First-principles data

[PBE] Si2CGe (space group R3m), +4.5% biaxial strain in the (0001) plane, other dimensions held: average nearest-neighbor distance ⟨dNN⟩ = 2.103 Å, minimum distance from C to its nearest neighbors = 1.922 Å, first-shell C bond distance (max.) = 2.240 Å
[PBE] Ga3PAs2 (space group Imm2): average volume per atom = 23 Å3/atom
[PBEsol] K2FI (space group P4/mmm), at 1 GPa: average volume per atom = 26 Å3/atom
[PBE0@PBE] ordered Sn0.5Ge0.5O, freestanding sheet (remark: doubtful): ionization potential (IP) = 6.2 eV
[HSE06] ilmenite-type MnSnO3 (space group R-3): calculated energy gap = 2.1 eV
[r2SCAN] Li2RhPtGa4 (space group R-3m), +2% biaxial strain in the (0001) plane, other dimensions held: DOS within ~0.2 eV of EF = 0.330 states/eV per atom, energy difference ΔE with respect to the unstrained lattice = 8.950 meV per atom, average of the two in-plane principal stresses (tension taken as positive) = 4.860 GPa
[HSE03] La3Sn2N3O4 (space group Immm): calculated lowest direct bandgap = 2.523 eV
[PBEsol] YScInN3 (space group P3m1) (remark: without LO-TO splitting): highest phonon wavenumber at q = 0 (without LO–TO splitting) = 592 cm⁻¹
[PBE] ordered Sc0.5In0.5N (space group P4/mmm), at 4.5 GPa: calculated lowest direct bandgap = 0.853 eV
[MEAM (force field)] SiC7 (space group P-43m), +0.8% biaxial strain in the (001) plane (remark: without LO-TO splitting): highest phonon wavenumber at q = 0 (without LO–TO splitting) = 1122 cm⁻¹
[PET-OMat-S (machine-learned potential)] Ti8Al4CN3 (space group P-3m1): average volume per atom = 13 Å3/atom
[PBEsol] PdNi (space group R-3m): net spin moment = 0.5 μB/atom
[PBEsol] BiSb5Se3Te6, freestanding sheet, -0.75% uniaxial strain along a shortest lattice vector: transverse in-plane strain ε_trans = 0.174 %
[PET-OMat-S (machine-learned potential)] Mn2Ir2SnSi (space group Pmn21), +1% biaxial strain in the (001) plane: average volume per atom = 16 Å3/atom
[PBEsol] ordered AlTe0.25Se0.5S0.25, freestanding sheet (remark: doubtful): ionization potential (IP) = 5.3 eV
[rigid-ion Morse (force field)] TiSi2O6 (space group C222), +3% biaxial strain in the (001) plane: average volume per atom = 16 Å3/atom